Task: estimate the PBE result for SnBi2NiO6 [Cm] (remark: not the ground state).
Answer: density of states within about 0.2 eV of the Fermi level 0.032 states/eV per atom and spin polarisation near the Fermi level 3.34 %

Task: estimate the r2SCAN result for L10 PdCo (+2% biaxial strain parallel to (001)).
Answer: density of states within about 0.2 eV of the Fermi level 1.231 states/eV per atom, mean Fermi velocity 3.035 10⁵ m/s, spin polarisation near the Fermi level -80.74 % and largest spin moment on one atom 2.173 μB
Experiment gives unstrained PdCo (phase not stated) an ordered moment of 2 μB (for Co, neutron diffraction).

Task: estimate the LDA result for AlRuLa2O6 [Fm-3m].
Answer: density of states within about 0.2 eV of the Fermi level 0.424 states/eV per atom, spin polarisation near the Fermi level -11.77 % and largest spin moment on one atom 0.200 μB

Task: estimate the PBEsol result for NbTiPb2O6 [P4/mmm] ([110] axis strained by -4.5%, remaining dimensions unchanged).
Answer: density of states within about 0.2 eV of the Fermi level 0.221 states/eV per atom and uniaxial stress, positive in tension -14.94 GPa

Task: estimate the LDA result for GaInSbCl [P3m1].
Answer: density of states within about 0.2 eV of the Fermi level 0.283 states/eV per atom

Task: estimate the TPSS result for PbBi2Ca [P4/mmm] ([100] axis strained uniaxially by -0.5%).
Answer: density of states within about 0.2 eV of the Fermi level 0.587 states/eV per atom, mean Fermi velocity 6.889 10⁵ m/s, energy relative to the unstrained cell 0.055 meV/atom and uniaxial stress, positive in tension -0.081 GPa

Task: estimate the PBEsol result for GaInMn6N2 [P4/mmm] (-4.5% biaxial strain parallel to (001)).
Answer: density of states within about 0.2 eV of the Fermi level 0.675 states/eV per atom, spin polarisation near the Fermi level -30.95 %, largest spin moment on one atom 2.308 μB, energy relative to the unstrained cell 80.82 meV/atom and mean in-plane stress, positive in tension -29.31 GPa

Q: What does vdW-DF-cx give for MnAl2 [Fm-3m]?
A: The density of states within about 0.2 eV of the Fermi level is 0.823 states/eV per atom, the mean Fermi velocity is 4.258 10⁵ m/s, the spin polarisation near the Fermi level is -38.15 % and the largest spin moment on one atom is 2.678 μB.

Q: What does LDA give for Al3Ta2Sc2 [P6/mmm]?
A: The density of states within about 0.2 eV of the Fermi level is 0.593 states/eV per atom.

Q: What does PBEsol give for rock salt aluminum antimonide [Fm-3m]?
A: The density of states within about 0.2 eV of the Fermi level is 0.567 states/eV per atom, the mean Fermi velocity is 8.938 10⁵ m/s and the energy relative to the zinc blende structure is 134.3 meV/atom.

Q: What does SCAN give for Ag7Li [Fm-3m] (remark: doubtful: the k-mesh, or the interpolation on it, may be too coarse)?
A: The density of states within about 0.2 eV of the Fermi level is 0.280 states/eV per atom.

Task: estimate the rev-vdW-DF2 result for WNbS3Te [P3m1] (+0.8% biaxial strain parallel to (0001)).
Answer: density of states within about 0.2 eV of the Fermi level 0.475 states/eV per atom

Task: estimate the PBE result for Ge4SnC3 [P3m1] (under biaxial strain of +1.5% in the (0001) plane, other dimensions fixed).
Answer: density of states within about 0.2 eV of the Fermi level 0.211 states/eV per atom, energy relative to the unstrained cell 4.801 meV/atom and mean in-plane stress, positive in tension 3.232 GPa

Task: estimate the PBEsol result for Ga2AsSb [R3m] ([0001] axis strained uniaxially by +1.5%).
Answer: density of states within about 0.2 eV of the Fermi level 0.033 states/eV per atom, energy relative to the unstrained cell 1.925 meV/atom and uniaxial stress, positive in tension 1.600 GPa

Q: What does PBE give for AgPtMnGe [F-43m]?
A: The density of states within about 0.2 eV of the Fermi level is 0.334 states/eV per atom, the mean Fermi velocity is 6.174 10⁵ m/s, the spin polarisation near the Fermi level is 1.69 % and the largest spin moment on one atom is 4.125 μB.

Task: estimate the LDA result for GaZn3 [Immm] (-1% biaxial strain parallel to (001)).
Answer: density of states within about 0.2 eV of the Fermi level 0.276 states/eV per atom and mean Fermi velocity 13.21 10⁵ m/s